Simulation summary

Within G0W0 from r2SCAN + r2SCAN+rVV10 relaxation energies, a Pt_As center in monoclinic arsenic(III) selenide (P21/c) (on the 4e site with 3 Se neighbours at a mean 2.42 Å) (remark: spin-orbit coupling matters here, and is left out; less sure for a partly filled d or f shell; not converged with the cell's size; not checked against measurements) is found to have an E(+1/0) - E_VBM of 0.59 eV, an E(0/-1) - E_VBM of 1.30 eV and an E(-1/-3) - E_VBM of 1.74 eV. Within DFT-r2SCAN, the P_N-Ga_i complex in gallium(III) nitride (in its lowest form at each charge) (remark: not checked against measurements) is found to have an E(+3/+1) - E_VBM of 1.41 eV, a pressure derivative of the (+3/+1) level position above the valence-band maximum of 11 meV/GPa and a pressure coefficient of the depth of the (+3/+1) charge transition level below the conduction band edge of 25 meV/GPa. Within DD-RSH-CAM, a Nb_Si center in hafnon (hafnium orthosilicate) (remark: less sure for a partly filled d or f shell; this method missed its lab check) is found to have an E(+1/0) - E_VBM of 5.72 eV, an E_CBM - E(+1/0) of 3.17 eV, an E(0/-1) - E_VBM of 6.71 eV, an E_CBM - E(0/-1) of 2.18 eV, an E(-1/-4) - E_VBM of 7.78 eV and an E_CBM - E(-1/-4) of 1.12 eV. The Ge_Al-Mg_Al complex in alpha-aluminium oxide (R-3c) (in its lowest form at each charge) was studied in DFT-HSE06 (remark: not checked against measurements), where its E(+1/0) - E_VBM equals 0.21 eV, its pressure derivative of the (+1/0) level position above the valence-band maximum equals -9 meV/GPa and its pressure coefficient of the depth of the (+1/0) charge transition level below the conduction band edge equals 61 meV/GPa.